Simulation summary

reaction Al(N(CH3)2)(hfac)* → Al(N(CH3)2)* + hfac* on Al/Cu-terminated η2-CuAl(001) (axes b < c < a), hfac: hexafluoroacetylacetonate by rev-vdW-DF2 (remark: the barrier may be too low, as DFT didn't follow the whole path) -> Al-O distance in the transition state (breaking bond) 4.01 Å, magnitude of the transition state's imaginary frequency (rigid slab) 36 cm-1, net Bader charge on the adsorbate in the transition state -2.38 e, zero-point correction to the forward barrier -0.06 eV
Al(acac)Cl2* → AlCl2* + acac* (acac = acetylacetonate) over the Al termination of NiAl(100), acac: acetylacetonate by rev-vdW-DF2 (remark: DFT didn't follow the whole path) -> Al-O distance in the transition state (breaking bond) 3.25 Å, magnitude of the transition state's imaginary frequency (rigid slab) 32 cm-1, net Bader charge on the adsorbate in the transition state -3.08 e, zero-point correction to the forward barrier -0.04 eV
the reaction AlH2(dmap)* → AlH2* + dmap* on Al-terminated Ni2Al3(10-11), dmap: 1-dimethylamino-2-propoxide by rev-vdW-DF2 (remark: the surface itself rearranges; the barrier may be too low, as DFT didn't follow the whole path; DFT didn't follow the whole path) -> Al-O distance in the transition state (breaking bond) 2.51 Å, magnitude of the transition state's imaginary frequency (rigid slab) 77 cm-1, net Bader charge on the adsorbate in the transition state -0.99 e, zero-point correction to the forward barrier -0.07 eV